Si(111) terminated with one H per outermost Si atom, etch step F2(g) → F (on a further H) + F (on a further Si), with the surface's Si-H parted, which frees HF (the first reaction of F2 near the Si-Si back bond of (*Si)3SiF), 1.15 nm² surface cell; r²SCAN+rVV10; zero-point correction to the reaction energy (from the separated reactants to the product) 0.09 eV
Si(001) 2×1 surface with the first layer replaced by Ge, without co-adsorbates, reaction Si2H5* → SiH(SiH3)* + H* (decomposition of an adsorbed fragment; the group's H moves to a surface Ge atom that is two bonds from its site, and its Si atom bonds to a surface Ge atom that is two bonds from its site) at the two atoms of one dimer (Ge-Si2H5 and Ge-H), 2.36 nm² surface cell; r²SCAN+rVV10 (remark: a state with two lone dangling bonds may have a lower, spin-polarized form); zero-point correction to the reaction energy 0.00 eV